Simulation summary

[r2SCAN+rVV10] P₂PdRb₂ (Cmcm): rms displacement of P along the a axis at 298 K = 0.131 Å, √⟨u_b²⟩ of P at 298 K = 0.139 Å, root-mean-square displacement of phosphorus along the c axis at 298 K = 0.126 Å
[r2SCAN] Cu₄FeGe₂S₈Zn (Amm2): rms displacement of Cu along the a axis at 298 K = 0.118 Å, √⟨u_b²⟩ of Cu at 298 K = 0.118 Å, root-mean-square displacement of copper along the c axis at 298 K = 0.116 Å, rms displacement of Zn along the a axis at 298 K = 0.103 Å, √⟨u_b²⟩ of Zn at 298 K = 0.104 Å, root-mean-square displacement of zinc along the c axis at 298 K = 0.108 Å
[r2SCAN] LaInS3 (Pnma): rms displacement of S along the a axis at 298 K = 0.092 Å, √⟨u_b²⟩ of S at 298 K = 0.089 Å, root-mean-square displacement of sulfur along the c axis at 298 K = 0.090 Å
[r2SCAN+rVV10] As₃Ba₆O (Cmc2₁): rms displacement of Ba along the a axis at 298 K = 0.140 Å, √⟨u_b²⟩ of Ba at 298 K = 0.136 Å, root-mean-square displacement of barium along the c axis at 298 K = 0.129 Å, rms displacement of As along the a axis at 298 K = 0.142 Å, √⟨u_b²⟩ of As at 298 K = 0.136 Å, root-mean-square displacement of arsenic along the c axis at 298 K = 0.133 Å
[r2SCAN] Cu₃Nb₂O₈ (P1̄): rms displacement of O along the a axis at 298 K = 0.081 Å, √⟨u_b²⟩ of O at 298 K = 0.080 Å, root-mean-square displacement of oxygen along the c axis at 298 K = 0.092 Å
[r2SCAN] EuKMo₂O₈ (P1̄): rms displacement of K along the a axis at 298 K = 0.139 Å, √⟨u_b²⟩ of K at 298 K = 0.118 Å, root-mean-square displacement of potassium along the c axis at 298 K = 0.116 Å, rms displacement of Eu along the a axis at 298 K = 0.081 Å, √⟨u_b²⟩ of Eu at 298 K = 0.080 Å, root-mean-square displacement of europium along the c axis at 298 K = 0.088 Å
[r2SCAN] B₂Na₂O₁₀TeTm₂ (P2₁/c): rms displacement of B along the a axis at 298 K = 0.068 Å, √⟨u_b²⟩ of B at 298 K = 0.078 Å, root-mean-square displacement of boron along the c axis at 298 K = 0.078 Å, rms displacement of Te along the a axis at 298 K = 0.065 Å, √⟨u_b²⟩ of Te at 298 K = 0.056 Å, root-mean-square displacement of tellurium along the c axis at 298 K = 0.055 Å
[r2SCAN] Al₄As₂O₉ (Pbam): rms displacement of Al along the a axis at 298 K = 0.063 Å, √⟨u_b²⟩ of Al at 298 K = 0.064 Å, root-mean-square displacement of aluminum along the c axis at 298 K = 0.058 Å, rms displacement of As along the a axis at 298 K = 0.062 Å, √⟨u_b²⟩ of As at 298 K = 0.062 Å, root-mean-square displacement of arsenic along the c axis at 298 K = 0.065 Å
[r2SCAN+rVV10] LiO₈ (R3̄m): root-mean-square displacement of lithium along the c axis at 298 K = 0.128 Å, u_rms of Li perpendicular to c at 298 K = 0.169 Å, root-mean-square displacement of oxygen along the c axis at 298 K = 0.136 Å, u_rms of O perpendicular to c at 298 K = 0.179 Å
[r2SCAN] NiScSi (Pnma): rms displacement of Sc along the a axis at 298 K = 0.070 Å, √⟨u_b²⟩ of Sc at 298 K = 0.074 Å, root-mean-square displacement of scandium along the c axis at 298 K = 0.073 Å, rms displacement of Ni along the a axis at 298 K = 0.091 Å, √⟨u_b²⟩ of Ni at 298 K = 0.071 Å, root-mean-square displacement of nickel along the c axis at 298 K = 0.071 Å
[r2SCAN+rVV10] As₄BrKO₆ (P6/mmm): root-mean-square displacement of potassium along the c axis at 298 K = 0.176 Å, u_rms of K perpendicular to c at 298 K = 0.169 Å, root-mean-square displacement of arsenic along the c axis at 298 K = 0.127 Å, u_rms of As perpendicular to c at 298 K = 0.096 Å, root-mean-square displacement of oxygen along the c axis at 298 K = 0.142 Å, u_rms of O perpendicular to c at 298 K = 0.123 Å
[r2SCAN+U] BaO₈V₃ (P2₁/m): rms displacement of O along the a axis at 298 K = 0.120 Å, √⟨u_b²⟩ of O at 298 K = 0.124 Å, root-mean-square displacement of oxygen along the c axis at 298 K = 0.127 Å